{"formula": "Li2PdPt", "sg": "R3m", "xc": "r2SCAN", "net spin moment [Bohr magnetons per atom]": 0.00}
{"formula": "MgIrIn4", "sg": "I4/mcm", "case": "(100) surface", "xc": "r2SCAN", "remark": "on (100), C next to Ir and Mg, H to Ir", "E_FS(CH4 dissociation, adjacent fragments, r²SCAN) [eV]": 0.58}
{"formula": "tetragonal Y2GeO2", "sg": "#139", "xc": "r2SCAN", "ΔH_f [eV per atom]": -2.67}
{"formula": "YbNiSb half-Heusler", "case": "(210) facet", "xc": "r²SCAN+rVV10", "E_vac − E_F [eV]": 3.71}
{"formula": "tetragonal Cd2TeSe", "sg": "#122", "case": "(110) facet", "xc": "r2SCAN", "semi-local DFT ionization potential (IP) [eV]": 5.70, "semi-local DFT electron affinity (EA) [eV]": 4.67}
{"formula": "Y2(CN2)3", "sg": "C2/m", "case": "interstitial C", "xc": "r2SCAN", "binding energy for single-C insertion [eV]": -4.46, "lattice volume expansion due to a single carbon interstitial [Å3]": -0.7, "difference in total cell magnetic moment (with minus without one interstitial C atom) [μ_B]": 0.00}
{"formula": "tetragonal CuHg2BSe4", "sg": "#82", "case": "H interstitial (H_i)", "xc": "r²SCAN, against HSE06's band edges", "donor ionization energy [eV]": 0.03, "depth of the defect's deepest level from the nearer band edge [eV]": 0.03, "energy of the defect's acceptor level (E_VBM = 0) [eV]": 0.68, "ΔE_form(H_i, q = +1) at the VBM [eV]": 0.85}
{"formula": "Mn7Fe3", "sg": "P21", "xc": "r2SCAN", "remark": "the magnetic order is undecided", "maximum magnetic moment on an individual atom [μ_B]": 3.82, "saturation magnetization [T]": 0.91, "absolute spin polarisation at the Fermi level [%]": 17}
{"formula": "orthorhombic LiCaAs", "sg": "#62", "xc": "r2SCAN", "incompressibility [GPa]": 46}
{"formula": "hexagonal Zr2PtAl3", "sg": "#194", "xc": "r2SCAN", "atomic volume [Å³ per atom]": 17.2}
{"formula": "tetragonal Pd5GeSb", "sg": "#123", "case": "(112) facet", "xc": "r2SCAN", "adsorption energy of CO calculated with the r²SCAN functional [eV]": -1.72}
{"formula": "rhombohedral Sr3Ta4O12F2", "sg": "#166", "case": "(10-11) facet", "xc": "r2SCAN", "surface formation energy [J/m2]": 1.10}
{"formula": "triclinic C4H4I2", "sg": "#2", "xc": "r²SCAN+rVV10", "shear modulus [GPa]": 5, "Young's modulus [GPa]": 13}
{"formula": "Cu2InAlSe3S", "sg": "P1", "case": "(100) surface", "xc": "r²SCAN+rVV10", "semi-local DFT electron affinity (EA) [eV]": 4.47, "semi-local DFT ionization potential (IP) [eV]": 5.29}
{"formula": "cubic Ga3AlP4", "sg": "#215", "xc": "HSE06", "computed band gap [eV]": 2.30}
{"formula": "trigonal MgZn7O8", "sg": "#156", "xc": "r2SCAN", "DOS effective mass of electrons m_de [m0]": 0.23, "hole density-of-states effective mass [m0]": 3.23, "smallest splitting between the lowest and next conduction bands near the conduction band minimum [eV]": 4.41, "lightest principal electron mass [m0]": 0.24, "largest principal value of the conduction-band effective mass tensor [m0]": 0.24, "energy separation between the CBM and the opposite-spin conduction band edge [eV]": 0.00}
{"formula": "rock salt BaTe", "sg": "#225", "case": "(100) facet", "xc": "r2SCAN", "surface formation energy [J/m2]": 0.29}
{"formula": "rhombohedral PtSi64", "sg": "#166", "case": "H interstitial (H_i)", "xc": "r2SCAN", "difference in total cell magnetic moment (with minus without one interstitial H atom) [μ_B]": 0.00}
{"formula": "tetragonal Ce2NiGa10", "sg": "#139", "xc": "r2SCAN", "remark": "the magnetic order is undecided", "net spin moment [Bohr magnetons per atom]": 0.00}
{"formula": "wurtzstannite Cu2CdGeS4", "xc": "HSE06+D3", "net spin moment [Bohr magnetons per atom]": 0.00}
{"formula": "omega-Zr", "sg": "P6/mmm", "xc": "r2SCAN", "meta-GGA (r2SCAN) adsorption energy for *F [eV]": -2.936}
{"formula": "VFe3Si2", "sg": "C2/m", "xc": "r2SCAN", "net spin moment [Bohr magnetons per atom]": 0.00}
{"formula": "orthorhombic SnF2", "xc": "r²SCAN+rVV10", "D_calc [g/cm3]": 5.10, "energy relative to competing phases [meV/atom]": 13, "E_coh [eV per atom]": 4.18, "lab value": "SnF2 (C2/c): cohesive energy = 3.81 eV per atom (heats of formation); SnF2 (monoclinic, C2/c): density = 4.85 g/cm³"}
{"formula": "cubic LiRhIn2", "sg": "#225", "case": "(110) facet", "xc": "PBEsol", "surface formation energy [J/m2]": 1.03}